Calculated properties

crystal	space group	case	method	remark	top zone-centre optical mode [cm⁻¹]
ordered Ga₀.₆Al₀.₄P₀.₂As₀.₈	R3m	-2.4% uniaxial strain along [11-20], other dimensions held	r2SCAN	without LO-TO splitting	394
Cd₅HgS₄Te₂	P1	-	Stillinger-Weber (force field)	without LO-TO splitting	365
HfPtNi₂	P4/mmm	-	SevenNet-0 (machine-learned potential)	without LO-TO splitting	202
TaW₃	P4/mmm	-	HSE06	without LO-TO splitting	223
Y3PS2	Immm	-	PBEsol	without LO-TO splitting	323
LaLu₃Te₄F₄	Imm2	-	SevenNet-0 (machine-learned potential)	without LO-TO splitting	271
MoPt₂Cu	P4/mmm	-	PBEsol	without LO-TO splitting	243
Ba3Lu4O9	R3	+0.75% shear strain between [1-100] and [0001]	PBEsol	without LO-TO splitting	671
ordered Sn₀.₇₅Ge₀.₂₅O₂	P-4m2	at 2.5 GPa	PBEsol	without LO-TO splitting	780
CuPdAg4	Pmmm	-	HSE06	without LO-TO splitting	177
VPd₂Au	P4/mmm	-1.5% uniaxial strain along [100]	PBEsol	without LO-TO splitting	285
InGa3As4	Pmm2	+1% biaxial strain in the (010) plane, other dimensions held	HSE06	without LO-TO splitting	260
TiCu₂Al	Fm-3m	-1.6% biaxial strain in the (001) plane	r2SCAN	without LO-TO splitting	311
Nb₅Ta₂	R-3m	-	PET-OMAD-S (machine-learned potential)	without LO-TO splitting	194
TaWSe₂Te₂	P3m1	+0.5% biaxial strain in the (0001) plane	r2SCAN+rVV10	without LO-TO splitting	271
magnesium peroxide	Pa-3	-1.5% uniaxial strain along [001]	AM05	without LO-TO splitting	918